We ran hybrid DFT (HSE06) on (Zn, Hf)-codoped w-AlN with Zn on 8.33% and Hf on 8.33% of cation sites (zero stress, one Al₄₀Zn₄Hf₄N₄₈ special quasirandom structure (SQS), single-domain) (remark: not checked against measurements) and found that its elastic tensor component C11 is 362 GPa, its elastic tensor component C12 is 143 GPa, its elastic tensor component C13 is 117 GPa, its elastic tensor component C33 is 318 GPa and its elastic tensor component C44 is 108 GPa.

We ran B3LYP-D4/C-PCM on the first intermediate in the aqueous cleavage of the Ge-Ge bond of Ge(GeH3)(OH)2-GeH3 (a cluster model of germanium) by water (helped by F⁻) (3 further explicit waters, etchant at 1 mol/L, direct path with no adduct; at this point: with the bond broken and a new group on the center) and found that its length of the Ge–Ge bond to the leaving group is 4.149 Å.

When the reaction GaCl3(py)2* + 3 H* (on O) → Ga vacancy holding 3 H + GaCl3(py)2(g) (py = pyridine) at a top Ga atom (originally bonded to 3 O) on β-Ga₂O₃ (010), clean surface (in-plane supercell area: 1.37 nm2) is calculated with rev-vdW-DF2//r²SCAN+rVV10 (remark: not checked against measurements; a state may be metastable; crowded by its periodic images; the surface is metastable, as it has a lower form), the desorption energy of the volatile etch product is 2.50 eV.

We ran r²SCAN+rVV10 on a free-standing HfO₂ slab (parent phase: polar orthorhombic Pca21, orientation: (111), cation layers: 3) (clean slab with relaxed in-plane lattice vectors, areas from the initial (as-cut) cell, polar axis along [001]) (remark: not checked against measurements) and found that its average M–O_2c bond length on the negative polar face is 1.98 Å, its average Bader charge of 2-fold cation-coordinated oxygen at the negatively polarized surface is -1.25 e, its average M–O_3c bond length on the negative polar face is 2.11 Å, its average Bader charge of 3-fold cation-coordinated oxygen at the negatively polarized surface is -1.33 e, its average M–O_4c bond length on the negative polar face is 2.17 Å and its average Bader charge of 4-fold cation-coordinated oxygen at the negatively polarized surface is -1.34 e.

When an intermediate in the gas-phase formation of Al(CH₃)₂I and AlHI₂ from AlH(CH₃)₂ and AlI₃ via ligand exchange (singlet, both breaking and forming bonds present) is calculated with ωB97X-D3(BJ), the r(Al–H) of the scissile bond is 1.74 Å, the Mayer bond order (MBO) of the Al–H bond cleaved during the reaction is 0.41, the r(Al–I) of the scissile bond is 2.58 Å, the Mayer bond order (MBO) of the Al–I bond cleaved during the reaction is 0.77, the d(Al–I) for the bond formed by the reaction is 2.67 Å and the Mayer bond order of the Al–I bond formed in the reaction is 0.57.

When a pseudomorphic Ru film on the bare W-terminated WC(0001) surface is calculated with rev-vdW-DF2 (remark: the same calculation in r2SCAN+rVV10 missed its lab check on wetting), the film growth energy per atom for ML 1 with unstrained bulk metal as the reference (negative sign = wetting) is -0.38 eV, the energy change per atom on transferring metal from its unstrained bulk to monolayer 2 is 0.58 eV, the energy change per atom on transferring metal from its unstrained bulk to monolayer 3 is 0.17 eV, the difference in surface energy between the 1 ML-covered and clean substrate, film atoms referenced to the bulk metal is -0.82 J m⁻² and the adsorption energy per atom of the first monolayer, free-atom reference (positive = exothermic) is 7.54 eV.

When an O atom (in C3H6O2; bonded to H and C) of reacted EtCOOH (inserted into a surface Si-Si bond) on Si(100)-(2×1) with two H atoms per dimer, one at each end (surface coverage 0.85 nm⁻²) is calculated with PBEsol ΔSCF on r²SCAN+rVV10 geometries (remark: not checked against measurements; other products may be lower), the core-level O 1s binding-energy shift (relative to O bonded to H and C in gaseous EtCOOH) is -2.47 eV.

We ran detailed balance with unit sticking on optB88-vdW//rev-vdW-DF2 on CH₃CH(CH₃)NCHCHNC(CH₂)CH₃ on δ-Ni₂Si(100), Ni-terminated, in the b < a < c axis setting (remark: the same calculation in rev-vdW-DF2 missed its lab check on binding energies) and found that its log10 k_des(200 °C) in s⁻¹ is -10.0, its log10 k_des(300 °C) in s⁻¹ is -4.6 and its log10 k_des(400 °C) in s⁻¹ is -0.8.

We ran r²SCAN+rVV10 on the reaction [C6H6N]* + Hf(NMe2)4 → NMe2* + [C6H6N]Hf(NMe2)3* (Hf(NMe2)4 = tetrakis(dimethylamido)hafnium) at a full inhibitor layer of aniline (bound by aniline + OH* → C6H6N* + H2O; 2.3 per nm²) on hydroxylated m-ZrO₂(1̄11) with 4.5 bridging OH/nm² (1.33 nm² periodic slab model) (remark: not checked against measurements; in the adsorbed product the ligand only bridges to the surface) and found that its ΔE_rxn (separated reactants → adsorbed products) is -0.77 eV.

When Zn in an interstitial position (Znᵢ) in zinc-blende Ge₀.₅Si₀.₅ (No. 216) (ordered cell, neutral defect density 1e20 cm⁻³) is calculated with HSE06 (partly with r²SCAN force constants) + T-matrix and Boltzmann transport (remark: the same calculation in r2SCAN missed its lab check; from a small supercell, whose images affect the defect strongly; the real, disordered material conducts heat much less well), the mean phonon scattering rate at 0.5 THz due solely to defect-induced IFC changes is 0.0093 ns⁻¹, the mean phonon scattering rate at 1 THz due solely to defect-induced IFC changes is 0.15 ns⁻¹, the mean phonon scattering rate at 1.5 THz due solely to defect-induced IFC changes is 0.83 ns⁻¹, the mean phonon scattering rate at 2 THz due solely to defect-induced IFC changes is 4.4 ns⁻¹, the mean phonon scattering rate at 3 THz due solely to defect-induced IFC changes is 42 ns⁻¹ and the mean phonon scattering rate at 4 THz due solely to defect-induced IFC changes is 32 ns⁻¹.

When an isolated pair of neutral Na and Nb atoms (lowest electronic state found, positive if the Nb end is positive) is calculated with scalar-relativistic r²SCAN, the dipole moment with the atoms 0.5 Å apart is -2.01 D, the dipole moment with the atoms 0.6 Å apart is 2.21 D, the dipole moment with the atoms 0.7 Å apart is 2.20 D, the dipole moment with the atoms 0.8 Å apart is 1.70 D, the dipole moment with the atoms 0.9 Å apart is 1.09 D and the dipole moment with the atoms 1 Å apart is 0.54 D.

When the reaction P-O + NH3 → P-NH2 + H-O of one molecule with one P-O bond in borophosphosilicate glass (BPSG) with 3 B and 2 P atoms per 14 Si atoms (Si₂₈B₆P₄O₇₅ cell) (one typical site, d(P–O) = 1.57 Å, ∠P–O–Si = 138°, attacked P coordination 4 O, leaving O coordination 1 P + 1 Si) is calculated with rev-vdW-DF2 on r²SCAN+rVV10 geometries (remark: barely checked against measurements; the glass is a bond-switching model; probably about 0.2 eV too low, to judge by coupled cluster on molecules; the highest of 2 saddles; the H passes by way of another atom; a higher saddle may lie on the way), the transition state energy ETS (referenced to the free gas and pristine glass) is 1.28 eV.